Calculated properties

low-cristobalite SiO2 (101) facet carrying trimethylsilyloxy groups at 2.4/nm² and OH at 2.4/nm², C atom (in a molecule with no bond to the surface; bonded to 2 C; one of 2 alike) of intact adsorbed 3-hexyne, coverage 0.61 per nm²; PBEsol ΔSCF on r²SCAN+rVV10 geometries (remark: not checked against measurements; one of several forms of this termination; at best metastable, as a reacted form is lower); core-level C 1s binding-energy shift (relative to C bonded to 2 C in gaseous hexyne) -0.40 eV
missing Si atom close to the Si2N2O/Si(001) heterointerface, 9.0 Å into the Si from interface 2, at a site bonded to 4 Si, Fermi level at the VBM of Si, against Si; r2SCAN meta-GGA (remark: one site in one model; the defect moves or rebonds away from this site; not checked against measurements); E^f (q = -1) 4.31 eV; E^f (q = -2) 5.02 eV
monoclinic (P21/c) HfO2 with S on 3.12% of the anion sites, stress-free, Hf32O62S2 cell; HSE06 hybrid DFT (remark: not checked against measurements); tr(ε_∞)/3 4.47
hydroxylated bixbyite In2O3(111) substrate with 3.4 × 10¹⁴ bridging OH groups/cm², surface O atom (bonded to 2 In, and to Hf of the adsorbate; 0.8 Å below the adsorbate-free surface's top heavy atom) beside reacted HfCl4 (split into Cl3Hf (on In and O) and Cl (on In)), coverage 0.56 per nm²; PBEsol ΔSCF on r²SCAN+rVV10 geometries (remark: its lab check passed, but had no case like this; other products may be lower); E_B(O 1s) (adsorbate-free surface E_vac = 0, calibrated to one experimental line) 534.49 eV; O 1s binding energy shift relative to the substrate peak 0.43 eV
gas-phase insertion NbH3Cp2 + SiF2 → NbH2(SiHF2)Cp2; transition-state theory with Eckart tunneling on r²SCAN-D4//ωB97X-D3(BJ) (remark: the same calculation in ωB97M-V missed its lab check on rates; overstated, as the saddle lies below the reactants; may be far slower at low pressure); log10 rate constant (cm3 molecule-1 s-1, 100 °C, high-P limit) -11.5; log10 rate constant (cm3 molecule-1 s-1, 200 °C, high-P limit) -12.2; log10 rate constant (cm3 molecule-1 s-1, 300 °C, high-P limit) -12.7; log10 rate constant (cm3 molecule-1 s-1, 400 °C, high-P limit) -13.0
4H-SiC, P–Be defect pair (P_{Si}–Be_{Si}), 4H polytype, charge 0, spin 1/2, on the hexagonal site of Si and the quasi-cubic site of Si, about C1 symmetry, nucleus: Be with 3 C at 1.81 to 1.87 Å, part of the defect, 2.28 Å from the atom with the most spin; HSE06 hybrid DFT; spin-up minus spin-down p occupation in the atom's PAW sphere 0.021 electrons
hydroxylated monoclinic HfO2(-111) with 2.3×10¹⁴ cm⁻² terminal and 2.3×10¹⁴ cm⁻² bridging OH groups, reaction O-GaEt2* + H2O → O-GaEt(OH)* + C2H6 (co-reactant's ligand exchange; following O-H* + GaEt3 → O-GaEt2* + C2H6; the grafted Ga is bonded to one O and one OH of the surface), 1.31 nm² cell; ωB97M-V//r²SCAN+rVV10 (remark: r2SCAN+rVV10 missed its lab check on barriers; a higher saddle may lie on the way; the barrier may be largely the molecule's release from another site; the saddle covers only a later part of the step; the saddle covers only part of the step); ΔE‡_rev (adsorbed products) 2.11 eV
water-only wet etch step on an oxidized Ti nitride surface (cluster TiF3-NH2, Ti-N bond hydrolyzed), 3 further explicit waters, in pure water, hydrolysis; ωB97M-V/SMD//B3LYP-D4 (remark: this method missed its lab check; the metal has fewer neighbors than in many solids, so may react far more easily than its film; the metal may hold too few waters; ωB97M-V's barriers on metals are below measured ones); largest free energy barrier at 25 °C measured from the reactants or any preceding minimum 50.3 kJ mol⁻¹; log10 of the Eyring rate constant per bond (s⁻¹) in pure water at 25 °C 4.0